Computed values

- TaW5Nb (Fmm2): DFT (PBEsol) elastic Debye temperature 352.2 K
- HfMo5 (Cmmm): DFT (r2SCAN) density 11.15 g/cm³, mean distance to the nearest neighbour 2.736 Å, lattice constant a 4.502 Å, lattice constant b 9.657 Å, lattice constant c 4.509 Å, mean distance from the Hf site to its 8 nearest neighbours 2.798 Å
- zircon-type VBiO4, -1.6% equibiaxial strain in (100): HSE06+BSE binding energy of the lowest direct exciton 0.477 eV, energy of the lowest bright exciton 3.300 eV, refractive index at 589 nm with excitons 2.451; vs experimental value: unstrained VBiO4 (phase not stated): refractive index = 2.45 (single crystal, at 670 nm, mean refractive index)
- CuZrGe (P4/nmm): vdW-DF2 calculated band gap 0.00 eV
- TaMg2N3 (C2/c), uniaxial strain ∥ [010]: +1.5%, transverse dimensions constant: mBEEF calculated smallest direct gap 2.720 eV
- In2AuIrMg4 (P-6m2): hybrid DFT (HSE06) formation energy -0.39 eV per atom
- GaPtZrLi (F-43m): MACE-MPA-0 (machine-learned potential) longitudinal speed of sound in a polycrystal 4.933 km/s, transverse speed of sound in a polycrystal 2.515 km/s, elastic Debye temperature 334.3 K
- Sn2Mo15Se19 (R-3c): DFT (PBEsol) (remark: without LO-TO splitting) highest zone-center phonon 316 cm⁻¹